Simulation summary

harmonic transition-state theory on RPBE//rev-vdW-DF2 gives the reaction AlH(CH3)2F* → AlH(CH3)2* + F* on Al/Rh-terminated RhAl(110) (remark: a bond is so stretched that an adsorbate may be little more than its pieces) a log10 of the backward rate constant in s⁻¹ (300 °C, per site at unit coverages) of 8.8.
harmonic transition-state theory on rev-vdW-DF2 predicts that the reaction SiCl2SiCl3* → SiCl3* + SiCl2* on Si-terminated tetragonal MoSi2(112) precovered with 7.3 N per nm² (1.24 nm² surface supercell) (remark: this method missed its lab check on clean surfaces' barriers; the surface itself rearranges; the layer rearranges into a lower form than its reference; the layer has a lower arrangement that the search missed; may include a further rebuilding of the surface; a lower path, on which other bonds change too, may exist) has a log10 of the backward rate constant in s⁻¹ (300 °C, per site at unit coverages) of -0.3.
harmonic transition-state theory on RPBE//rev-vdW-DF2 gives the reaction Zr(N(CH3)2)4* → Zr(CH3NCH2)(N(CH3)2)3* + H* on Si-terminated ZrSi2(021) (axes c < a < b) a log10 of the backward rate constant in s⁻¹ (300 °C, per site at unit coverages) of -3.9 and a log10 of the reaction probability per collision from the gas (300 °C) of -25.8.
harmonic transition-state theory on r2SCAN+rVV10//rev-vdW-DF2 predicts that the reaction Pt(CH3)2(CO)* → Pt(CH3)2* + CO* on Si-terminated PtSi(011) (axes b < a < c) (remark: the same calculation in rev-vdW-DF2 missed its lab check on barriers; a pose with a barely broken bond is lower) has a log10 of the backward rate constant in s⁻¹ (300 °C, per site at unit coverages) of 8.7.
harmonic transition-state theory on r2SCAN+rVV10//rev-vdW-DF2 gives the reaction Cu(CH3N(CH3)CH2C(CH3)O)(dmap)* → Cu(dmap)* + CH3N(CH3)CH2C(CH3)O* on Al-terminated θ-CuAl2(001) (dmap: 1-dimethylamino-2-propoxide) (remark: the same calculation in rev-vdW-DF2 missed its lab check on barriers; an earlier saddle may be higher) a log10 of the backward rate constant in s⁻¹ (300 °C, per site at unit coverages) of 0.0.
harmonic transition-state theory on optB88-vdW//rev-vdW-DF2 gives AlClI3(a) → AlClI2(a) + I(a) on the Al-terminated (110) face of Al3Ti (remark: the same calculation in rev-vdW-DF2 missed its lab check on barriers; further bonds break past the saddle) a log10 of the backward rate constant in s⁻¹ (300 °C, per site at unit coverages) of 5.9.
harmonic transition-state theory on RPBE//rev-vdW-DF2 gives the reaction Co(EtCp)2* → Co(EtCp)* + (EtCp)* on Al/Co-terminated CoAl(110) (remark: DFT didn't follow the whole path) a log10 of the backward rate constant in s⁻¹ (300 °C, per site at unit coverages) of -7.4 and a log10 of the reaction probability per collision from the gas (300 °C) of -16.4.
harmonic transition-state theory on RPBE//rev-vdW-DF2 predicts that the reaction cyclo[CH(SiI3)CHCHCHCH]* → (Cp)* + SiI3* on Si-terminated TiSi(210) (axes b < c < a) (remark: an adsorbate has partly split; close to its periodic image, so may depend on the cell's size; a lower minimum than the products' lies just after the saddle) has a log10 of the backward rate constant in s⁻¹ (300 °C, per site at unit coverages) of -5.1.
harmonic transition-state theory on RPBE//rev-vdW-DF2 predicts that the reaction RhCp(CO)2* → Rh(cyclo[CCHCHCHCH])(CO)2* + H* on Rh(211) (remark: the barrier may be too low, as DFT didn't follow the whole path; it probably has a faster way to split) has a log10 of the backward rate constant in s⁻¹ (300 °C, per site at unit coverages) of 9.8 and a log10 of the reaction probability per collision from the gas (300 °C) of 0.0.
harmonic transition-state theory on optB88-vdW//rev-vdW-DF2 gives RuH(PF2)2(PF3)2* dissociation into RuH(PF2)2(PF3)* and PF3* on Ru(0001) (remark: the same calculation in rev-vdW-DF2 missed its lab check on barriers; the barrier may be far too high, as the path may not begin at the reactant's lowest pose; the path may not begin at the reactant's pose) a log10 of the backward rate constant in s⁻¹ (300 °C, per site at unit coverages) of 4.4.
harmonic transition-state theory on optB88-vdW//rev-vdW-DF2 gives the reaction Ni(CH2CHCH2)(Cp)* → Ni(cyclo[CCHCHCHCH])(CH2CHCH2)* + H* on Al/Ni-terminated NiAl(110) precovered with 12.8 Al per nm² (0.94 nm² cell) (remark: the same calculation in rev-vdW-DF2 missed its lab check on clean surfaces' barriers; the surface itself rearranges; an adsorbed state may be short-lived) a log10 of the backward rate constant in s⁻¹ (300 °C, per site at unit coverages) of -7.4.
harmonic transition-state theory on RPBE//rev-vdW-DF2 gives CH3C(CH2)CH3(a) → CH3C(CH2)CH2(a) + H(a) on TiN(100)-N/Ti a log10 of the backward rate constant in s⁻¹ (300 °C, per site at unit coverages) of 5.9 and a log10 of the reaction probability per collision from the gas (300 °C) of -18.3.
harmonic transition-state theory on RPBE//rev-vdW-DF2 gives the reaction SiH2Cl2* → SiHCl2* + H* on Si-terminated CoSi2(111) precovered with 5.4 SiCl per nm² (1.12 nm² surface supercell) a log10 of the backward rate constant in s⁻¹ (300 °C, per site at unit coverages) of 5.0 and a log10 of the reaction probability per collision from the gas (300 °C, if the layer doesn't block it) of -15.2.
harmonic transition-state theory on r2SCAN+rVV10//rev-vdW-DF2 predicts that the surface reaction CH2CC(ads) → CH2C(ads) + C(ads) on Mo/N-terminated β-Mo2N(001) (remark: the same calculation in rev-vdW-DF2 missed its lab check on barriers) has a log10 of the backward rate constant in s⁻¹ (300 °C, per site at unit coverages) of -8.1.
harmonic transition-state theory on rev-vdW-DF2 gives SiH2F(a) → SiHF(a) + H(a) on the Si-terminated (10-12) face of NbSi2 (remark: this method missed its lab check on barriers; the surface itself rearranges; further bonds break past the saddle) a log10 of the backward rate constant in s⁻¹ (300 °C, per site at unit coverages) of 8.7.
harmonic transition-state theory on optB88-vdW//rev-vdW-DF2 gives the reaction Ni(CH3CH(CH3)NCHCHNC(CH3)CH3)(iPr-dad)* → Ni(iPr-dad)* + CH3CH(CH3)NCHCHNC(CH3)CH3* on Ni/Si-terminated NiSi(111) (iPr-dad: 1,4-diisopropyl-1,4-diazabutadiene) (remark: the same calculation in rev-vdW-DF2 missed its lab check on barriers; the surface itself rearranges; close to its periodic image, so may depend on the cell's size; the barrier may be far too high, as the path may not begin at the reactant's lowest pose; no saddle was found on the path) a log10 of the backward rate constant in s⁻¹ (300 °C, per site at unit coverages) of -6.6.
harmonic transition-state theory on r2SCAN+rVV10//rev-vdW-DF2 gives Mo(C6H6)(CO)* dissociation into Mo(C6H6)* and CO* on Mo(110) (remark: the same calculation in rev-vdW-DF2 missed its lab check on barriers; an earlier saddle may be higher) a log10 of the backward rate constant in s⁻¹ (300 °C, per site at unit coverages) of 11.9.
harmonic transition-state theory on RPBE//rev-vdW-DF2 predicts that the reaction Ti(CH3CH(CH3)O)3(CH3C(CH3)O)* → Ti(CH3CH(CH3)O)3* + CH3C(CH3)O* on Si-terminated C49-TiSi2(021) (axes a < c < b) (remark: the surface itself rearranges; the barrier may be too low, as DFT didn't follow the whole path) has a log10 of the backward rate constant in s⁻¹ (300 °C, per site at unit coverages) of -1.7.
harmonic transition-state theory on optB88-vdW//rev-vdW-DF2 predicts that the elementary step SiH2* + * → SiH* + H* on Ni(111) (remark: the same calculation in rev-vdW-DF2 missed its lab check on barriers) has a log10 of the backward rate constant in s⁻¹ (300 °C, per site at unit coverages) of 10.4.
harmonic transition-state theory on rev-vdW-DF2 gives the reaction H2* + Cl* → HCl* + H* on Ir(111) precovered with 5.8 I per nm² (1.03 nm² surface supercell) (remark: this method missed its lab check on clean surfaces' barriers) a log10 of the backward rate constant in s⁻¹ (300 °C, per site at unit coverages) of 6.1.
harmonic transition-state theory on RPBE//rev-vdW-DF2 predicts that the elementary step CoH(PF3)* + * → Co(PF3)* + H* on Co(0001) (remark: a bond is so stretched that an adsorbate may be little more than its pieces; a ligand is bound by another atom than usual) has a log10 of the backward rate constant in s⁻¹ (300 °C, per site at unit coverages) of 11.3.
harmonic transition-state theory on optB88-vdW//rev-vdW-DF2 gives MoCl5(a) → MoCl4(a) + Cl(a) on the Si-terminated (110) face of Mo5Si3 (remark: the same calculation in rev-vdW-DF2 missed its lab check on barriers; a bond is so stretched that an adsorbate may be little more than its pieces; it probably has a faster way to split) a log10 of the backward rate constant in s⁻¹ (300 °C, per site at unit coverages) of 1.2.
harmonic transition-state theory on r2SCAN+rVV10//rev-vdW-DF2 predicts that the reaction CH2NH* → CHNH* + H* on Si-terminated TaSi2(10-12) (remark: the same calculation in rev-vdW-DF2 missed its lab check on barriers) has a log10 of the backward rate constant in s⁻¹ (300 °C, per site at unit coverages) of 6.3 and a log10 of the reaction probability per collision from the gas (300 °C) of 0.0.
harmonic transition-state theory on rev-vdW-DF2 predicts that the reaction SiH2Cl2* → SiH2Cl* + Cl* on Co/Si-terminated CoSi(100) precovered with 20.5 Co per nm² (1.17 nm² cell) (remark: this method missed its lab check on clean surfaces' barriers; an adsorbed state may be short-lived; the saddle is mainly another motion than the bond's breaking; further bonds break past the saddle) has a log10 of the backward rate constant in s⁻¹ (300 °C, per site at unit coverages) of -9.3.
harmonic transition-state theory on rev-vdW-DF2 gives the surface reaction SiHI* → SiI* + H* on the Ni-terminated δ-Ni2Si(100) surface (axes b < a < c) (remark: this method missed its lab check on barriers; a bond is so stretched that an adsorbate may be little more than its pieces) a log10 of the backward rate constant in s⁻¹ (300 °C, per site at unit coverages) of 12.3.
harmonic transition-state theory on RPBE//rev-vdW-DF2 predicts that the dissociation of SiH3OC(CH3)(CHC(CH3)(O))* into SiH2OC(CH3)(CHC(CH3)(O))* and H* on Si-terminated IrSi(011) (lattice parameters b < a < c) (remark: the saddle has no imaginary mode on a rigid slab; it probably has a faster way to split; the saddle is mainly another motion than the bond's breaking) has a log10 of the backward rate constant in s⁻¹ (300 °C, per site at unit coverages) of -5.7 and a log10 of the reaction probability per collision from the gas (300 °C) of -7.2.